crystal; case; functional; remark; result
Ru(0001)-(2×2) with 0.25 ML of O in hcp sites; "Br atom (bonded to Hf, and to 3 Ru of the surface; one of 2 alike) of intact adsorbed HfBr4, surface coverage 0.99 nm⁻²"; r²SCAN ΔSCF on r²SCAN+rVV10 geometries; "not checked against measurements; partly dissociated, with a bond stretched by over 18%; a bond of the surface opens"; "core-level Br 3d5/2 binding-energy shift (relative to Br bonded to Hf in gaseous HfBr4, after adding the adsorbate-free surface's work function) -1.61 eV; initial-state part of the Br 3d5/2 shift (relative to Br bonded to Hf in gaseous HfBr4, after adding the adsorbate-free surface's work function) 1.15 eV; final-state (screening) part of the Br 3d5/2 shift (relative to Br bonded to Hf in gaseous HfBr4, after adding the adsorbate-free surface's work function) -2.76 eV"
(111) surface of iridium with 25% of its fcc hollows occupied by oxygen in a 2×2 superstructure; "Br atom (bonded to Ir of the surface; one of 2 alike) of reacted Br2 (split into 2 × Br (on Ir)), surface coverage 0.98 nm⁻²"; RPBE ΔSCF on r²SCAN+rVV10 geometries; "not checked against measurements; other products may be lower"; core-level Br 3d5/2 binding-energy shift (relative to Br bonded to Br in gaseous Br2, after adding the adsorbate-free surface's work function) -4.42 eV